Compound	Space group	System	Functional	Remark	Result
ordered W0.5Mo0.5STe	Pm	freestanding sheet, N = 2 layers	TASK	-	fraction of incident light absorbed by the unsupported film at 589 nm 14.42 %; fraction of incident light absorbed by the unsupported film at 193 nm 24.86 %
LaAg2Zn	R-3m	-	PBEsol	without LO-TO splitting	highest optical phonon frequency at Γ 161 cm-1
TlCuBiCl6	C2	-	GAM	-	effective mass of electrons 1.75 m_e
In3NSb2	I-4m2	Cd substituting for In (next to 4 Sb), 1 in 15	PBEsol	-	substitution energy 0.2 eV
NaNiO6I	P312	neutral native I interstitial (I_i), periodic cell with 27 atoms	r2SCAN	-	M_tot per cell 1 μ_B; maximum spin magnetic moment on a single atom 0.811 μ_B
Mg2PbMnO6	R3	Sb substituting for Mg (site 1 of 2), 1 in 8	r2SCAN	-	length of lattice vector a 5.237 angstrom; cell length c 14.12 angstrom; average nearest-neighbor distance at the 6-coordinate dopant site 1.981 angstrom; relative change in volume per atom 4.020 %
CuCrO2	C2/m	-	PBEsol	-	length of lattice vector a 4.930 angstrom; length of lattice vector b 2.958 angstrom; cell length c 5.962 angstrom
PdAsS	P213	(001) surface, 5.9 Å slab	r2SCAN	-	work function φ 5.2 eV